| Compound | Space group | Case | Method | Remark | Result |
|---|---|---|---|---|---|
| Sr2InNbO6 | P21/c | In on Sr's site | HSE06 | - | transition level above valence band (+1/-1) 3.49 eV; transition level below conduction band (+1/-1) 1.79 eV |
| Be2PN3 | Cmc21 | N vacancy, site 8b at 0.16 0.17 0.38 | r2SCAN with HSE06 band edges | further charges may be stable | transition level above valence band (+3/+2) 0.55 eV; transition level below conduction band (+3/+2) 5.78 eV; transition level above valence band (+2/+1) 0.90 eV; transition level below conduction band (+2/+1) 5.42 eV; transition level above valence band (+1/-1) 4.64 eV; transition level below conduction band (+1/-1) 1.68 eV |
| OZn | - | hydrogen-gallium pair (Hᵢ–Ga_Zn) | PBE0 | at or just beyond a band edge in HSE06 | transition level above valence band (+2/0) 3.00 eV; transition level below conduction band (+2/0) 0.21 eV |
| FeNbSb | F-43m | oxygen replacing antimony (O_Sb) | r2SCAN with HSE06 band edges | further charges may be stable | transition level above valence band (-1/-3) 1.02 eV; transition level below conduction band (-1/-3) 0.24 eV |
| GeO₄Pd | C2/m | germanium on the palladium site (Ge_Pd) | r2SCAN+rVV10 with HSE06 band edges | - | transition level above valence band (+1/0) 0.05 eV; transition level below conduction band (+1/0) 3.06 eV |
| CdHgTe₂ | Pmn2₁ | tellurium on the mercury site (Te_Hg) | HSE06 | - | transition level above valence band (+2/+1) 0.08 eV; transition level below conduction band (+2/+1) 0.64 eV; transition level above valence band (+1/0) 0.17 eV; transition level below conduction band (+1/0) 0.55 eV |
| monoclinic HfO₂ | P2₁/c | magnesium-lutetium pair (Mg_Hf–Lu_Hf) | HSE06 | the host may rearrange around Lu_Hf–Mg_Hf(+2); the host may rearrange around Lu_Hf–Mg_Hf(+1) | transition level above valence band (+2/+1) 0.22 eV; transition level below conduction band (+2/+1) 5.46 eV |
| AlIn₂Sb₃ | I-4m2 | hydrogen in an interstitial position (Hᵢ) | r2SCAN+rVV10 with HSE06 band edges | - | transition level above valence band (+1/-1) 0.37 eV; transition level below conduction band (+1/-1) 0.57 eV |
| LiSe₂Tb | R-3m | fluorine replacing selenium (F_Se) | HSE06 | further charges may be stable; 4f levels left out | transition level above valence band (+1/0) 2.29 eV; transition level below conduction band (+1/0) 0.01 eV |
| BiGaIn₂S₆ | P2₁/m | hydrogen in an interstitial position (Hᵢ) | HSE06 | - | transition level above valence band (+1/-1) 1.96 eV; transition level below conduction band (+1/-1) 0.76 eV |
| Ag₂MgS₄Si | I-4 | hydrogen in an interstitial position (Hᵢ) | HSE06 | - | transition level above valence band (+1/-1) 1.87 eV; transition level below conduction band (+1/-1) 1.06 eV |
| K2Ag4S3 | C2/m | F on S's site, site 4i at 0.35 0 0.46 | r2SCAN with HSE06 band edges | further charges may be stable | transition level above valence band (+1/-1) 0.77 eV; transition level below conduction band (+1/-1) 0.11 eV |
| OSZn₂ | I-42d | missing zinc atom (v_Zn) | HSE06 | - | transition level above valence band (+4/+2) 0.51 eV; transition level below conduction band (+4/+2) 2.05 eV; transition level above valence band (+2/0) 0.83 eV; transition level below conduction band (+2/0) 1.73 eV; transition level above valence band (0/-2) 1.54 eV; transition level below conduction band (0/-2) 1.02 eV |
| AsBBa₃O₃ | P6₃/mmc | arsenic on the oxygen site (As_O) | HSE06 | further charges may be stable | transition level above valence band (+2/+1) 0.04 eV; transition level below conduction band (+2/+1) 2.26 eV; transition level above valence band (+1/-1) 0.96 eV; transition level below conduction band (+1/-1) 1.34 eV |
| eulytine-type Bi₄Ge₃O₁₂ | - | interstitial bismuth (Biᵢ) | r2SCAN with HSE06 band edges | - | transition level above valence band (+3/+1) 2.60 eV; transition level below conduction band (+3/+1) 2.36 eV; transition level above valence band (-2/-3) 4.04 eV; transition level below conduction band (-2/-3) 0.91 eV |
| wurtzite ZnSe | P63mc | Se vacancy | DD-RSH-CAM | - | transition level above valence band (+2/0) 1.73 eV; transition level below conduction band (+2/0) 1.39 eV |
| orthorhombic GeN₂Zn | - | zinc on the germanium site (Zn_Ge) | HSE06 | further charges may be stable | transition level above valence band (+3/0) 0.33 eV; transition level below conduction band (+3/0) 2.92 eV; transition level above valence band (0/-1) 0.81 eV; transition level below conduction band (0/-1) 2.44 eV; transition level above valence band (-1/-2) 1.38 eV; transition level below conduction band (-1/-2) 1.88 eV |
| CsNaTiO3 | Cmcm | N on O's site, site 8e at 0.29 0 0 | r2SCAN with HSE06 band edges | - | transition level above valence band (+2/+1) 1.22 eV; transition level below conduction band (+2/+1) 3.94 eV; transition level above valence band (+1/0) 1.72 eV; transition level below conduction band (+1/0) 3.44 eV; transition level above valence band (0/-1) 2.23 eV; transition level below conduction band (0/-1) 2.94 eV |
| Ga₄In₁₂Ir₂O₁₅ | Pnn2 | missing oxygen atom (v_O), Wyckoff 4c, x = 0.2, y = 0.56, z = 0.23 | HSE06 | By its imaginary polar vibration the perfect crystal would distort at 0 K, and these numbers are for the undistorted form | transition level above valence band (+2/0) 1.49 eV; transition level below conduction band (+2/0) 0.90 eV |
| HoLi₃Sb₂ | P-3m1 | carbon replacing antimony (C_Sb) | HSE06 | 4f levels left out | transition level above valence band (0/-1) 0.00 eV; transition level below conduction band (0/-1) 0.14 eV |
| palmierite-type Ba₃O₈V₂ | - | missing vanadium atom (Va_V) | HSE06 | further charges may be stable | transition level above valence band (+2/+1) 1.67 eV; transition level below conduction band (+2/+1) 3.71 eV; transition level above valence band (+1/-1) 3.16 eV; transition level below conduction band (+1/-1) 2.23 eV; transition level above valence band (-1/-3) 3.63 eV; transition level below conduction band (-1/-3) 1.76 eV |
| Si2N2O | Cmc21 | C on N's site next to a vacancy of N | PBE0 | C_N–v_N can rearrange into a lower defect | transition level above valence band (+3/+2) 0.78 eV; transition level above valence band (-1/-2) 4.85 eV |
| rock-salt MgSe | - | fluorine replacing selenium (F_Se) | r2SCAN with HSE06 band edges | - | transition level above valence band (+1/0) 2.64 eV; transition level below conduction band (+1/0) 0.01 eV |
| zinc-blende CSi | - | oxygen replacing carbon (O_C) | HSE06 | - | transition level above valence band (+2/+1) 1.89 eV; transition level below conduction band (+2/+1) 0.34 eV; transition level above valence band (+1/0) 2.20 eV; transition level below conduction band (+1/0) 0.02 eV |
| sapphire (Al₂O₃) | - | nitrogen-calcium pair (N_O–Ca_Al) | PBE0 | the host may rearrange around Ca_Al–N_O(+2) | transition level above valence band (+2/0) 2.40 eV |
| As₂Ca₂Mg | Cmc2₁ | oxygen replacing arsenic (O_As), Wyckoff site 4a, x = 0, y = 0.18, z = 0.75 | HSE06 | - | transition level above valence band (+1/0) 1.57 eV; transition level below conduction band (+1/0) 0.33 eV; transition level above valence band (0/-1) 1.61 eV; transition level below conduction band (0/-1) 0.28 eV |
| wurtzite GaN | P63mc | Mn on Ga's site next to Sc on Ga's site | r2SCAN | - | transition level above valence band (+2/+1) 0.39 eV; transition level above valence band (+1/0) 0.80 eV; transition level above valence band (0/-1) 1.48 eV |
| CaSeSrTe | R3m | missing calcium atom (v_Ca) | r2SCAN+rVV10 with HSE06 band edges | - | transition level above valence band (-1/-2) 0.81 eV; transition level below conduction band (-1/-2) 1.61 eV |
| Li₄O₅Se | C2/c | nitrogen replacing oxygen (N_O), site multiplicity 4, Wyckoff letter e, coordinates 0 0.37 0.25 | HSE06 | - | transition level above valence band (0/-1) 2.70 eV; transition level below conduction band (0/-1) 2.11 eV |
| Al₂Ga₃P₃S₃ | Pmm2 | missing aluminum atom (v_Al) | r2SCAN with HSE06 band edges | - | transition level above valence band (-1/-2) 1.61 eV; transition level below conduction band (-1/-2) 1.06 eV; transition level above valence band (-2/-3) 2.02 eV; transition level below conduction band (-2/-3) 0.65 eV |
| scheelite-type KO₄Tc | - | tungsten replacing technetium (W_Tc) | r2SCAN with HSE06 band edges | further charges may be stable | transition level above valence band (0/-1) 2.69 eV; transition level below conduction band (0/-1) 2.08 eV |
| MgNa₂O₁₂Si₅ pyroxene | - | aluminum replacing silicon (Al_Si), Wyckoff position 2f (0.5, 0.85, 0.25) | HSE06 | further charges may be stable | transition level above valence band (0/-1) 0.65 eV; transition level below conduction band (0/-1) 6.35 eV |